- CuSc2Se4 [Fd-3m]: r2SCAN unscreened plasma energy of the conduction electrons 2.65 eV, energy of the lowest-lying plasmon 1.35 eV, width of the transparent window on the high-energy side of the plasmon 0.25 eV, total solar absorptance of an opaque surface 65 %, VLT (10 nm film) 69 %, mean interband ε″ (800–2500 nm) 8.7
- triclinic C2H9CoNO7P2 [P-1]: r2SCAN+U+rVV10 elastic stiffness C44 14.4 GPa, elastic stiffness C55 19.2 GPa, elastic stiffness C66 29.3 GPa, elastic stiffness C14 -6.3 GPa, elastic stiffness C15 -6.8 GPa, elastic stiffness C16 -5.9 GPa
- triclinic C32H34N4O6 [P-1]: r2SCAN with spin–orbit coupling spin-splitting energy ΔE (VB) 0.00 meV, valence-band spin-splitting strength αv 0.00 eV Å, CB spin splitting 0.00 meV, SOC-induced spin-splitting parameter α (conduction band) 0.00 eV Å
- orthorhombic cesium tetrafluoroaurate (CsAuF4) [Immm]: r2SCAN B/G 2.43, speed of longitudinal sound waves 2.40 km s⁻¹, transverse wave speed cT 1.24 km s⁻¹, mean sound velocity vm 1.39 km s⁻¹, TD 155 K, κ_min 0.38 W/(m·K)
- tetragonal CoRh4ZnGa2 [P4/mmm]: r2SCAN minimum Co–Rh interatomic distance 2.58 angstrom, minimum Rh–Ga interatomic distance 2.58 angstrom, minimum Rh–Zn interatomic distance 2.59 angstrom
- orthorhombic Fe3Ni [Immm]: r2SCAN Drude plasma frequency 6.79 eV, vF,rms 5.09 ×10⁵ m/s, ρ0λ product 7.47 ×10⁻¹⁶ Ω m², minimum plasma energy ħω_p 6.64 eV, maximum Drude plasma frequency 7.08 eV, best-axis ρλ 5.79 ×10⁻¹⁶ Ω m²
- monoclinic BaPd3P2 [C2/m]: r2SCAN nearest-neighbour P–P distance 2.25 angstrom, minimum Pd–P interatomic distance 2.38 angstrom, minimum Ba–Pd interatomic distance 3.26 angstrom
- hexagonal Ca3Ag3SiP2 [P-62m]: r2SCAN absorption cross section per unit volume of a small sphere in water from 400 to 700 nm 7.5 μm²/μm³, absorption cross section per unit volume of a small sphere in water from 700 to 1350 nm 8.2 μm²/μm³